Calculated properties

Compound; Case; Method; Remark; Result
α-cristobalite SiO2(101) at a surface fluorine density of 4.9 nm⁻²; "etch step (*O)SiF3 + F(g) → *O• + SiF4(g) (F• breaking the last Si-O back bond, from the Si side; once the site has reacted with 2 HF), simulation cell with a 1.63 nm² cross-section parallel to the surface"; HSE06-D3(BJ)//r2SCAN+rVV10 with a ωB97M-V cluster correction; not checked against measurements; "reactant adsorption energy before reaction (negative means binding) -0.06 eV; energy of the separated products relative to the separated reactants -0.52 eV; reaction energy before product desorption, relative to the separated reactants -0.88 eV; desorption energy of the gaseous reaction product 0.36 eV"
clean silicon (001) surface with the 2×1 reconstruction; reaction SiH3Cl(g) → SiH2Cl* + H* (dissociative adsorption) at facing atoms of two dimer rows (bare Si and bare Si), calculated in a cell of 2.36 square nanometers; rev-vdW-DF2//r2SCAN+rVV10; not checked against measurements; E_ads before reaction (negative = bound) -0.53 eV
β-Si3N4(0001) terminated with 6.0 NH2/nm² and 6.0 NH/nm²; "etch step (*N)2SiF2 + HBr(g) → (*N)SiBrF2 + *NH (HBr breaking the Si-N back bond; once the site has reacted with 1 HF; the site also has a dative bond to *NH2), simulation cell with a 1.50 nm² cross-section parallel to the surface"; r2SCAN+rVV10; "not checked against measurements; a proton is already shared or passed in the adsorbed state"; reactant adsorption energy before reaction (negative means binding) -1.31 eV
Ge(100)-(2×1), with one H on each dimer atom; "etch step (*Ge)2GeBr2 + Br(g) → (*Ge)GeBr3 + *Ge• (Br• breaking the Ge-Ge back bond; once the site has reacted with 1 HBr), 1.28 nm² cell"; RPBE//r2SCAN+rVV10; "not checked against measurements; its electronic state is in doubt; the radical is already chemically bound; without the halogen atom's spin-orbit coupling"; reactant adsorption energy before reaction (negative means binding) -0.79 eV